{"compound": "gas-phase dissociative ionization e⁻ + triazole → C2H2N3⁺ (SMILES C1=NC=N[N]1) + H + 2 e⁻", "system": "parent molecule: 1,2,4-triazole", "method": "r2SCAN-D4//ωB97X-D3(BJ)", "remark": "a ground state's spin is unsure", "0 K thermochemical threshold energy [eV]": 14.58}
{"compound": "Ru segregated at the Σ5 (310)[001] symmetric tilt grain boundary in fcc Ir", "system": "1 solute atom per 0.94 nm²", "method": "r²SCAN", "remark": "not checked against measurements", "free surface segregation energy E_seg (bulk Ir substitutional reference, most stable site on either fracture surface, exothermic negative) [eV]": -0.06}
{"compound": "gas-phase reaction ZrEt(NMe2)3 → ZrH(NMe2)3 + C2H4", "method": "transition-state theory on PBE0-D3(BJ)", "remark": "not checked against measurements", "log10 k∞ (s⁻¹) at 200 °C": -2.9, "log10 k∞ (s⁻¹) at 300 °C": -0.2, "log10 k∞ (s⁻¹) at 400 °C": 1.8}
{"compound": "4H-carborundum", "space_group": "P63mc", "system": "B_C, 4H host, defect of charge -1 at the C site having 4 Si atoms 1.89 Å away", "method": "r²SCAN", "remark": "such values missed their lab check", "initial-state chemical shift of the C 1s binding energy with respect to the defect-free host, averaged over 11 atoms located 3.1 Å from the center of the defect [eV]": -0.48}
{"compound": "hydrogen-passivated Si(100)-2×1 surface with one hydrogen atom on each dimer atom", "system": "etch step (*Si)2(*SiH)SiI + HI(g) → (*Si)2SiI2 + *SiH2 (HI breaking the Si-Si dimer bond), A_cell = 1.18 nm²", "method": "r2SCAN+rVV10", "remark": "its k-points omit Γ, so the gap may be too wide", "pre-reaction highest occupied energy level of the slab with respect to vacuum [eV]": -5.44, "slab conduction band minimum (CBM) including surface states, relative to vacuum, before reaction [eV]": -3.76, "highest occupied eigenvalue of the reacted slab, referenced to the vacuum level, with no gas-phase products present [eV]": -5.34, "E_LUMO of the reacted slab (E_vac = 0, any gas product removed) [eV]": -3.60}
{"compound": "wurtzite AlN with Cr on 33.3% of the cation sites", "system": "stress-free, one quasi-random Al32Cr16N48 cell", "method": "HSE", "remark": "not checked against measurements", "lattice constant a [Å]": 3.194, "cell parameter c [Å]": 4.835}
{"compound": "beta-trisilicon tetranitride", "space_group": "P63/m", "system": "O_i-Al_Si pair, charge -1, atom: N with 1 O at 1.51 Å, 2 Si at 1.74 Å and 1 Al at 1.95 Å, 1.5 Å from the defect", "method": "PBEsol ΔSCF on r2SCAN geometries", "remark": "such values missed their lab check", "N 1s binding energy shift with respect to the corresponding site in the pristine bulk [eV]": 1.13, "N 1s XPS chemical shift vs. the mean of all nitrogen sites in the defect-free crystal [eV]": 1.23}
{"compound": "amorphous InGaZnO4 generated with a cooling rate of 3 K/ps", "system": "Zn atom (neighbours O at 1.91, 1.96 and 2.00 Å; H at 1.64 Å; nearest metal Zn at 2.56 Å; 1.64 Å from the defect) at interstitial H (charge -1; as H on metal; nearest metals Zn at 1.6 Å, Zn at 1.8 Å, Ga at 2.8 Å, Ga at 3.0 Å and In at 3.1 Å)", "method": "r²SCAN", "remark": "not checked against measurements; a learned potential made the glass; usually not the lowest form at this charge; without the cell's charged background, about 0.2 eV higher per unit of positive charge; with the core hole its sign may differ", "initial-state Zn 1s core-level shift (CLS) from the mean Zn binding energy in the defect-free film [eV]": 0.46, "ΔE_B(Zn 1s, initial state) with respect to the same site in the defect-free cell [eV]": 0.18}
{"compound": "the gas-phase reaction AlHI2 → AlI + HI", "method": "PBE0-D3(BJ)", "size of the transition state's single imaginary frequency [cm-1]": 712, "Al-H bond length in the transition state (breaking bond) [Å]": 1.686, "Al-I bond length in the transition state (breaking bond) [Å]": 2.955, "d(I–H) at the transition state for the incipient bond [Å]": 2.01}
{"compound": "antipolar Pbca-ZrO2 with 3.12% of the host cations replaced by magnesium and 1.56% of the oxygen sites left vacant to compensate", "system": "in-plane lattice fixed to the polar phase's (001) plane at -2% biaxial strain, most stable orientation of this phase, one Zr31MgO63 special quasirandom structure", "method": "HSE06 on r2SCAN+rVV10 geometries", "remark": "not checked against measurements", "theoretical VBM–CBM gap (counting any defect levels) [eV]": 5.25}
{"compound": "amorphous indium gallium oxide with an atomic In:Ga ratio of 3:1", "system": "O atom (bonded to 2 In and 1 Ga; 3.73 Å from the defect) at an O vacancy (charge 0; the missing O was bonded to 1 In and 2 Ga; nearest metals Ga at 2.0 Å, In at 2.0 Å, Ga at 2.7 Å, Ga at 3.2 Å and In at 3.5 Å)", "method": "HSE06 on r2SCAN geometries", "remark": "such values missed their lab check; a learned potential made the glass", "NQCC C_Q for ¹⁷O [MHz]": 4.73}
{"compound": "hydrogenated amorphous silicon carbon nitride (SiCN:H) with 39 at.% H (model composition Si36N22C28H54)", "system": "reaction Si-H + HBr → Si-Br + H2 of one molecule with one Si-H bond, at one 1.5 Å bond picked for a low transition state, with the attacked Si bonded to 1 H, 2 N and 1 C, and the leaving H to 1 Si, before the molecule comes", "method": "r2SCAN+rVV10", "remark": "the glass is a bond-switching model", "net atomic charge on the attacked Si (Bader) [e]": 2.93, "net Bader charge on the departing H [e]": -0.69}
{"compound": "rutile tin(IV) oxide", "system": "Zr_Sn, electrically neutral", "method": "HSE", "minimum principal value of the onsite force-constant tensor Φ_ii of the zirconium atom [eV/Å²]": 15.5, "on-site IFC of Zr (intermediate axis) [eV/Å²]": 21.5, "Zr self-force constant along the stiffest principal axis [eV/Å²]": 28.3}
{"compound": "Si dangling bond (Si_3≡Si•) with added F near the HfO2/Si(001) interface", "system": "d = 0.6 Å into Si, interface 1: upper Si(001)/HfO2", "method": "HISS", "remark": "one site in one model; shallow levels aren't counted; a lower structure may be missing", "charge state stable for all Fermi levels in the Si band gap [e]": 0.00}
{"compound": "lone Mo adatom on an Ti-doped Mo(110) surface (1/4 of top-layer sites substituted)", "method": "r2SCAN+rVV10", "remark": "this method missed its lab check on metal adatoms; the added element's arrangement is assumed", "ΔE_ads from the free atom (negative = exothermic) [eV]": -4.819}
{"compound": "one Ru atom filling a single Al vacancy in the top atomic layer of the Al-terminated (110) facet of Al3Ti", "method": "RPBE on rescaled rev-vdW-DF2 geometries", "remark": "the same calculation in rev-vdW-DF2 missed its lab check on pure metals", "substitution energy of Ru for Al relative to bulk Ru and bulk Al [eV]": 0.57, "segregation energy E_seg with respect to the same type of site at a depth of 5.4 Å (negative if this site is favoured) [eV]": 0.30}
{"compound": "gaseous GeHMeCl", "system": "name: chlorohydrido(methyl)germanium", "method": "binary-encounter-Bethe (BEB) theory on Hartree-Fock orbitals with an ωB97M-V threshold", "remark": "not checked against measurements", "Maxwellian EII rate coefficient at kT_e = 2 eV [m³/s]": 3.5e-16, "Maxwellian EII rate coefficient at kT_e = 3 eV [m³/s]": 2.5e-15, "Maxwellian EII rate coefficient at kT_e = 5 eV [m³/s]": 1.5e-14, "Maxwellian EII rate coefficient at kT_e = 10 eV [m³/s]": 7.4e-14}
{"compound": "bare AlN(10-10)", "system": "band of the antisymmetric Al-N stretch of N bonded to two Al and Mo (mixed with the skeletal bend at Mo bonded to Cl, N and two O; one mode per cell) at the reacting site after the step MoO2Cl2 → MoO2Cl* + Cl*, 0.9 nm² per periodic cell", "method": "GGA-PBEsol", "remark": "not checked against measurements; the product may have lower forms; rough, from few k-points", "in-plane IR intensity per cell (x + y) [km/mol]": 490}
{"compound": "gas-phase dissociative ionization e⁻ + SiMe2Et → SiMe2 + C2H5⁺ + 2 e⁻", "method": "CCSD(T)//ωB97X-D3(BJ)", "remark": "not checked against measurements", "0 K thermochemical threshold energy [eV]": 10.58}
{"compound": "bulk In2O3", "space_group": "Ia-3", "system": "etch reaction 1/2 In2O3(s) + 3 HCl(g) + CH3CN(g) → InCl3(CH3CN)(g) + 1.5 H2O(g)", "method": "ωB97M-V//r2SCAN+rVV10", "remark": "only r2SCAN+rVV10 has a lab check's verdict; the last uptake includes an O atom's return to its site", "total reaction energy per atom removed [eV]": -1.09}
{"compound": "Al", "space_group": "Fm-3m", "system": "interstitial N, in the lowest form on its migration path", "method": "RPBE", "remark": "the same calculation in PBEsol missed its lab check", "relaxation volume ΔV_rel [Å^3]": 10.8}
{"compound": "HfRh3", "space_group": "Pm-3m", "system": "r2SCAN structure", "method": "PBEsol + Boltzmann transport with a constant mean free path", "remark": "the same calculation in r2SCAN missed its lab check", "single-band carrier concentration at 295 K from the absolute value of the mean R_H [×10²² cm⁻³]": 4.57, "μ_H(295 K) per nm of mean free path [cm² V⁻¹ s⁻¹]": 1.90}
{"compound": "Ti(N(CH3)2)2Cl2 adsorbed on Si-terminated C54-TiSi2(111)", "method": "detailed balance with unit sticking on optB88-vdW//rev-vdW-DF2", "remark": "the same calculation in rev-vdW-DF2 missed its lab check on binding energies", "log10 of the thermal desorption rate constant k_des in s⁻¹ at 200 °C": 2.9, "log10 of the thermal desorption rate constant k_des in s⁻¹ at 300 °C": 6.1, "log10 of the thermal desorption rate constant k_des in s⁻¹ at 400 °C": 8.3}
{"compound": "diffusion of arsenic atoms along the Σ9 coincidence-site-lattice symmetric tilt boundary (221)[1-10] in fcc copper", "method": "GGA-PBEsol", "remark": "the same calculation in r2SCAN missed its lab check", "diffusion activation energy along [1-10], including any defect formation [eV]": 0.99, "diffusion activation energy along [11-4], including any defect formation [eV]": 1.10, "change in diffusion activation energy from bulk to boundary (direction of lowest activation energy) [eV]": -0.78, "Q_gb,min − Q_bulk + E_seg [eV]": -1.19}
{"compound": "the gas-phase dissociative electron attachment e⁻ + InCl2(AsH3) → InCl(AsH3) + Cl⁻", "method": "CCSD(T)//ωB97X-D3(BJ)", "remark": "not checked against measurements", "0 K thermochemical threshold energy [eV]": -1.55}
{"compound": "Ga-doped Si (Fd-3m, 2.3×10²⁰ cm⁻³, 0.463 at.% substitutional Ga)", "system": "periodic charge-neutral doping, pristine r2SCAN lattice constants, SOC not included", "method": "LAK on r2SCAN geometries", "remark": "not checked against measurements", "theoretical host bandgap before doping [eV]": 1.137}
{"compound": "gaseous hexacarbonylchromium (Cr(CO)6)", "system": "C atom (bonded to O and Cr; one of 6 alike), isolated molecule", "method": "r2SCAN+rVV10", "bond distance R(C–O) [Å]": 1.14, "bond distance R(C–Cr) [Å]": 1.89}
{"compound": "rutile TiO2 with 7 Sn for Ti in 8 formula units", "system": "one quasi-random cell, stress-free, space group Immm, the ideal rutile cell's axes a ≤ b, single domain at 0 K and fixed strain", "method": "LDA", "remark": "the same calculation in r2SCAN+rVV10 missed its lab check; undoped rutile TiO2 comes out much too soft", "differential permittivity along b averaged over fields from −1 to +1 MV/cm": 17.5, "induced polarisation along the b axis at 1 MV/cm [μC/cm²]": 1.46, "volumetric capacitive energy density at 1 MV cm⁻¹ along b [J/cm³]": 0.73}
{"compound": "amorphous SiO2 surface with an OH density of 4.1 nm⁻²", "system": "reaction O-H* + SiH4 → O-SiH3* + H2 (first ligand exchange), in-plane supercell area 1.45 nm²", "method": "transition-state theory on ωB97M-V//r2SCAN+rVV10 with a CCSD(T) cluster correction", "remark": "r2SCAN+rVV10 missed its lab check on barriers; one patch of a glass that a learned potential made", "log10 k_ads→TS (k in s⁻¹) at 300 °C": -4.1, "log10 k_ads→TS (k in s⁻¹) at 400 °C": -1.9}
{"compound": "amorphous Al2O3 with 7.2 OH per nm²", "system": "reaction O-[C2H6ClSi]* + MoCl5 → O-MoCl4* + [C2H6ClSi]Cl at a full inhibitor layer of dichlorodimethylsilane (bound by SiMe2Cl2 + H* → SiC2H6Cl* + HCl; 3.6 per nm²), less one molecule per cell,, 1.11 nm² cell, gas at 10 Pa", "method": "transition-state theory on optB88-vdW//r2SCAN+rVV10", "remark": "not checked against measurements; an unconfirmed saddle; one patch of a glass that a learned potential made; the slab has a lower form; with estimated vibrations", "lg(k/s⁻¹) for the reaction starting from the adsorbed state, 400 °C": -0.4}
{"compound": "sellaite (magnesium difluoride)", "system": "Al_i, under the most favourable growth conditions for the dopant, Δμ_Al = 0 eV relative to the elemental phase", "method": "r2SCAN with HSE06 band edges", "remark": "a lower state may be missing; not checked against measurements", "ΔE_f(q = +1) with the Fermi energy at the VBM [eV]": -1.42}
{"compound": "the reaction CHCHCCH* + O* → CHCCHC* + OH* on Ru(10-15)", "method": "rev-vdW-DF2", "remark": "not checked against measurements", "Δ_rE for separately adsorbed species [eV]": 0.20}